La6As3PSe2 (space group C2/m) by r²SCAN+rVV10 => elastic constant C46 -10.3 GPa
Ni2Si (space group Cmcm) by r²SCAN => resistivity × MFP, worst axis 12.3 ×10⁻¹⁶ Ω m²
NpBa2TlO6 (space group C2/m) by HSE06 => calculated energy band gap 2.18 eV
PtPd3La4 (space group Pmm2) by r²SCAN => enthalpy of formation -0.95 eV atom⁻¹
Li4MnRhO6 (space group C2) by r²SCAN+U => Weiss constant θ -9.1 K
AsPO5 (space group P212121) by r²SCAN => oxygen 2p occupation number per atom 4.9, oxygen 2p band centre (filled states only, valence band top at zero) -3.17 eV
Rh2MgY3 (space group P4/mmm) by r²SCAN => lightness (L*) 71, redness (a*) 2, CIELAB b* 2, C* value in CIELAB color space 2
CoRuGa2 (space group P4/mmm) by r²SCAN => enthalpy of formation -0.27 eV atom⁻¹